monoclinic Hg3Zn2S3Se2 (space group Cm, #8) by PBEsol => energy of formation -0.40 eV per atom
TiGeO4 (space group F-43m), at 6 GPa by MACE-MPA-0+D3(BJ) (machine-learned potential) => lowest optical phonon at the zone centre (negative if imaginary) -157.1 cm⁻¹
Li2HCl (space group P4/mbm) by PBEsol (remark: doubtful: it includes the strain energy of another functional's geometry) => energy of formation -0.91 eV per atom
orthorhombic SrPbTi2O6 (space group Pmm2, #25), (100) biaxial strain, ε = +0.8% by PBEsol => theoretical band gap 2.04 eV [expt.: Pb0.5Sr0.5TiO3 (alloy): optical gap 3.55 eV (film)]
monoclinic Mg2MnSe3 (space group C2/m, #12) by PET-OMat-S (machine-learned potential) => shear modulus (Hill average) 38.86 GPa, Young's modulus (Hill average) 97.21 GPa, Poisson's ratio (Hill average) 0.251, longitudinal speed of sound in a polycrystal 5.066 km/s, transverse speed of sound in a polycrystal 2.921 km/s, elastic Debye temperature 351.7 K
rhombohedral ZnCdGaAl3O8 (space group R3m, #160), +1.5% (0001) biaxial strain, out-of-plane dimension fixed by r2SCAN => mean electron mass 0.31 electron masses
rhombohedral TlFeO3 (space group R-3c, #167) by LDA => density of states within about 0.4 eV of the Fermi level 0.510 states/eV per atom, spin polarisation near the Fermi level -42.43 %, largest spin moment on one atom 3.060 μB
ZrSi4GeN8 (space group I-4), -0.8% biaxial strain in the (001) plane by r2SCAN => energy relative to the unstrained cell 1.164 meV/atom, mean in-plane stress, positive in tension -2.005 GPa
cubic ordered K0.5Rb0.5Au (space group Fm-3m, #225), (001) biaxial strain, ε = -2.4% by PBEsol+D3 => volume 27.7 Å³ per atom
rhombohedral ordered Sn1.5Ge1.5As4 (space group R3, #146) by PBE => lowest optical phonon at the zone centre (negative if imaginary) 32.40 cm⁻¹
IrWO5 (space group Amm2) by PBE (remark: doubtful: it includes the strain energy of another functional's geometry) => energy of formation -1.38 eV per atom
monoclinic Al12Sb3PAs8 (space group Cm, #8), (001) biaxial strain, ε = +0.5% by PBE0@PBE => theoretical band gap 2.64 eV